Computed values

monoclinic arsenic(III) selenide in C2/m, Re-on-As substitution (Re_As), on the 4i site with 6 Se neighbours at a mean 2.68 Å by DD-RSH-CAM → distance between Re and its nearest neighbor Se in the +1 charge state 2.50 angstrom, displacement of Re from the lattice site in charge state +1 0.16 angstrom, distance between Re and its nearest neighbor Se in the 0 charge state 2.53 angstrom, displacement of Re from the lattice site in charge state 0 0.19 angstrom, distance between Re and its nearest neighbor As in the -1 charge state 2.47 angstrom, displacement of Re from the lattice site in charge state -1 0.52 angstrom
tetragonal ordered Mg0.5Zn0.5Se in P-4m2, Re-on-Mg substitution (Re_Mg), an ordered alloy by r2SCAN+rVV10 → distance between Re and its nearest neighbor Se in the 0 charge state 2.45 angstrom, displacement of Re from the lattice site in charge state 0 0.07 angstrom
cubic ordered Mg0.25Zn0.75Se in P-43m, Re-on-Mg substitution (Re_Mg), an ordered alloy by hybrid DFT (HSE06) → distance between Re and its nearest neighbor Se in the +3 charge state 2.36 angstrom, displacement of Re from the lattice site in charge state +3 0.03 angstrom, distance between Re and its nearest neighbor Se in the +2 charge state 2.38 angstrom, displacement of Re from the lattice site in charge state +2 0.01 angstrom, distance between Re and its nearest neighbor Se in the +1 charge state 2.41 angstrom, displacement of Re from the lattice site in charge state +1 0.00 angstrom